Computed values

PBEsol (partly with r2SCAN force constants) + T-matrix and Boltzmann transport gives Ge on C's site in 3C-SiC [F-43m] (charge +2, 2 unpaired electrons, no free-carrier scattering, 1e20 defects/cm³) (remark: the same calculation in r2SCAN missed its lab check on dopants that give free carriers; the defect's scattering is probably a little low; leaves out scattering by the defect's spin or reorientation; may not be converged in the phonon mesh; rough, as its electronic state depends on the k-points) a phonon thermal conductivity at 300 K with defect-induced force-constant changes but no mass difference of 230 W/(m·K).
PBEsol (partly with r2SCAN force constants) + T-matrix and Boltzmann transport gives Mo on Al's site in wurtzite AlN [P63mc] (charge +3, no free-carrier scattering, 1e20 defects/cm³, averaged over directions) (remark: the same calculation in r2SCAN missed its lab check on dopants that give free carriers; the defect's scattering is probably a little low; from a small supercell, whose images affect the defect strongly) a phonon thermal conductivity at 300 K with defect-induced force-constant changes but no mass difference of 180 W/(m·K).
HSE06 (partly with r2SCAN force constants) + T-matrix and Boltzmann transport predicts that a Cr-for-Ga substitution in monoclinic Ga₂O₃ (octahedral Ga site, neutral, 3 unpaired electrons, averaged over directions) (remark: the same calculation in r2SCAN missed its lab check; leaves out scattering by the defect's spin or reorientation) has a lattice thermal conductivity κL (300 K, 1e17 defects/cm³) of 16.2 W/(m·K), a phononic thermal conductivity at 300 K with 1 × 10¹⁸ defects per cubic centimeter of 16.2 W/(m·K), a lattice thermal conductivity κl (300 K, 1e19 defects/cm³) of 16.2 W/(m·K), a κL at 300 K with 1 × 10²⁰ defects/cm³ of 15.9 W/(m·K) and a phonon heat conductivity for 1 × 10²¹ defects per cubic centimeter at 300 K of 13.7 W/(m·K).
r2SCAN + Boltzmann transport (3- and 4-phonon and isotope scattering) gives BN [F4̄3m] (remark: only informally compared with measurements) a phonon thermal conductivity at 300 K with mean free paths limited to 20 nm by boundary scattering of 67.3 W/(m·K), a phonon thermal conductivity at 300 K with mean free paths limited to 100 nm by boundary scattering of 215 W/(m·K) and a phonon thermal conductivity at 300 K with mean free paths limited to 1000 nm by boundary scattering of 534 W/(m·K).
r2SCAN + T-matrix and Boltzmann transport predicts that a Li-for-Si substitution in beta-Si₃N₄ [P6₃/m] (charge -3, no free-carrier scattering, 1e20 defects/cm³) (remark: this method missed its lab check on dopants that give free carriers; the defect's scattering is probably a little low; this method makes the pure crystal's conductivity far too high) has a 300 K lattice thermal conductivity k⊥c of 83.1 W/(m·K) and a κL ∥ c at 300 K of 152 W/(m·K).
PBEsol (partly with r2SCAN force constants) + T-matrix and Boltzmann transport predicts that a Mo interstitial defect in ZB GaAs (neutral, 1e20 defects/cm³) (remark: the same calculation in r2SCAN missed its lab check; from a small supercell, whose images affect the defect strongly; the force constants are rough) has a phonon thermal conductivity at 300 K with mean free paths limited to 20 nm by boundary scattering of 4.18 W/(m·K), a phonon thermal conductivity at 300 K with mean free paths limited to 100 nm by boundary scattering of 7.21 W/(m·K) and a phonon thermal conductivity at 300 K with mean free paths limited to 1000 nm by boundary scattering of 11.9 W/(m·K).
HSE06 (partly with r2SCAN force constants) + T-matrix and Boltzmann transport gives O on a lattice site in cubic diamond (C) (charge +2, no free-carrier scattering, 1e20 defects/cm³) (remark: the same calculation in r2SCAN missed its lab check on dopants that give free carriers; from a small supercell, whose images affect the defect strongly) a phonon thermal conductivity at 300 K with mean free paths limited to 20 nm by boundary scattering of 68.1 W/(m·K), a phonon thermal conductivity at 300 K with mean free paths limited to 100 nm by boundary scattering of 201 W/(m·K) and a phonon thermal conductivity at 300 K with mean free paths limited to 1000 nm by boundary scattering of 431 W/(m·K).
PBEsol (partly with r2SCAN force constants) + T-matrix and Boltzmann transport gives H on O's site in ZnInGaO4 [R3m] (ordered model, (1 Ga + 3 Zn)-coordinated O site, charge +1, no free-carrier scattering, 1e20 defects/cm³, averaged over directions) (remark: the same calculation in r2SCAN missed its lab check on dopants that give free carriers; the defect's scattering is probably a little low; the real, disordered material conducts heat much less well) a phonon thermal conductivity at 300 K with mean free paths limited to 20 nm by boundary scattering of 4.72 W/(m·K), a phonon thermal conductivity at 300 K with mean free paths limited to 100 nm by boundary scattering of 7.84 W/(m·K) and a phonon thermal conductivity at 300 K with mean free paths limited to 1000 nm by boundary scattering of 13.3 W/(m·K).
r2SCAN + T-matrix and Boltzmann transport gives Ge on Be's site in wurtzite BeO [P63mc] (charge +2, no free-carrier scattering, 1e20 defects/cm³, averaged over directions) (remark: this method missed its lab check on dopants that give free carriers; the defect's scattering is probably a little low) a phonon thermal conductivity at 300 K with mean free paths limited to 20 nm by boundary scattering of 41.3 W/(m·K), a phonon thermal conductivity at 300 K with mean free paths limited to 100 nm by boundary scattering of 82.5 W/(m·K) and a phonon thermal conductivity at 300 K with mean free paths limited to 1000 nm by boundary scattering of 121 W/(m·K).
PBEsol (partly with r2SCAN force constants) + T-matrix and Boltzmann transport gives a S-for-O substitution in α-Al₂O₃ [R3̄c] (neutral, 1e20 defects/cm³, averaged over directions) (remark: the same calculation in r2SCAN missed its lab check) a κL (300 K, defect mass perturbation only) of 35.4 W/(m·K) and a phonon thermal conductivity at 300 K with defect-induced force-constant changes but no mass difference of 31.9 W/(m·K).
r2SCAN + T-matrix and Boltzmann transport predicts that a Cu-for-Al substitution in zinc-blende AlSb (charge -2, no free-carrier scattering) (remark: this method missed its lab check on dopants that give free carriers; the defect's scattering is probably a little low) has a lattice thermal conductivity κL (300 K, 1e17 defects/cm³) of 62.7 W/(m·K), a phononic thermal conductivity at 300 K with 1 × 10¹⁸ defects per cubic centimeter of 62.0 W/(m·K), a lattice thermal conductivity κl (300 K, 1e19 defects/cm³) of 56.3 W/(m·K), a κL at 300 K with 1 × 10²⁰ defects/cm³ of 35.8 W/(m·K) and a phonon heat conductivity for 1 × 10²¹ defects per cubic centimeter at 300 K of 15.6 W/(m·K).
PBEsol (partly with r2SCAN force constants) + T-matrix and Boltzmann transport predicts that N on a lattice site in c-Si (neutral, 1 unpaired electron, N relaxed off the site, 1e20 defects/cm³) (remark: the same calculation in r2SCAN missed its lab check; leaves out scattering by the defect's spin or reorientation; from a small supercell, whose images affect the defect strongly; sensitive to a small gap between the defect's levels) has a phonon thermal conductivity at 300 K with mean free paths limited to 20 nm by boundary scattering of 11.1 W/(m·K), a phonon thermal conductivity at 300 K with mean free paths limited to 100 nm by boundary scattering of 19.9 W/(m·K) and a phonon thermal conductivity at 300 K with mean free paths limited to 1000 nm by boundary scattering of 32.9 W/(m·K).
PBEsol (partly with r2SCAN force constants) + T-matrix and Boltzmann transport gives an As-for-N substitution in alpha-GaN (charge +1, 1 unpaired electron, no free-carrier scattering, 1e20 defects/cm³) (remark: the same calculation in r2SCAN missed its lab check on dopants that give free carriers; the defect's scattering is probably a little low; leaves out scattering by the defect's spin or reorientation; rough, as its electronic state depends on the k-points; sensitive to a small gap between the defect's levels) a 300 K lattice thermal conductivity k⊥c of 88.2 W/(m·K) and a κL ∥ c at 300 K of 91.2 W/(m·K).